DFT results

Q: What does transition-state theory with Eckart tunneling on PBE0-D3(BJ)//ωB97X-D3(BJ) give for the formation of SiH2ClSiCl3 from SiHCl3 and SiHCl via gas-phase insertion (remark: the same calculation in ωB97M-V missed its lab check on rates; may be far slower at low pressure)?
A: The log10 k at 100 °C (high-pressure limit, k in cm³ molecule⁻¹ s⁻¹) is -12.7, the log10 k at 200 °C (high-pressure limit, k in cm³ molecule⁻¹ s⁻¹) is -13.1, the log10 k at 300 °C (high-pressure limit, k in cm³ molecule⁻¹ s⁻¹) is -13.3 and the log10 k at 400 °C (high-pressure limit, k in cm³ molecule⁻¹ s⁻¹) is -13.4.

Q: What does transition-state theory with Eckart tunneling on r2SCAN-D4//ωB97X-D3(BJ) (ωB97X-V for some structures) give for the reaction of Ni(dmap)2 with OH in the gas phase to form Ni(CH3N(CH2)CH2CH(CH3)O)(dmap) + H2O (dmap: 1-dimethylamino-2-propoxide) (remark: not checked against measurements; overstated, as the saddle lies below the reactants)?
A: The log10 k at 100 °C (high-pressure limit, k in cm³ molecule⁻¹ s⁻¹) is -9.3, the log10 k at 200 °C (high-pressure limit, k in cm³ molecule⁻¹ s⁻¹) is -9.2, the log10 k at 300 °C (high-pressure limit, k in cm³ molecule⁻¹ s⁻¹) is -9.2 and the log10 k at 400 °C (high-pressure limit, k in cm³ molecule⁻¹ s⁻¹) is -9.1.

Q: What does transition-state theory with Eckart tunneling on PBE0-D3(BJ)//ωB97X-D3(BJ) give for the reaction of ZrCl3F with HF to form ZrCl2F2 and HCl in the gas phase (remark: the same calculation in ωB97M-V missed its lab check on rates)?
A: The log10 k at 100 °C (high-pressure limit, k in cm³ molecule⁻¹ s⁻¹) is -12.8, the log10 k at 200 °C (high-pressure limit, k in cm³ molecule⁻¹ s⁻¹) is -12.8, the log10 k at 300 °C (high-pressure limit, k in cm³ molecule⁻¹ s⁻¹) is -12.8 and the log10 k at 400 °C (high-pressure limit, k in cm³ molecule⁻¹ s⁻¹) is -12.8.

Task: estimate the transition-state theory with Eckart tunneling on PW6B95-D3(BJ)//ωB97X-D3(BJ) result for the gas-phase protolysis Si(CH3)4 + CH3C(O)OH → Si(CH3)3(OC(CH3)(O)) + CH4 (remark: the same calculation in ωB97M-V missed its lab check on rates).
Answer: log10 k at 100 °C (high-pressure limit, k in cm³ molecule⁻¹ s⁻¹) -37.8, log10 k at 200 °C (high-pressure limit, k in cm³ molecule⁻¹ s⁻¹) -33.0, log10 k at 300 °C (high-pressure limit, k in cm³ molecule⁻¹ s⁻¹) -29.9 and log10 k at 400 °C (high-pressure limit, k in cm³ molecule⁻¹ s⁻¹) -27.6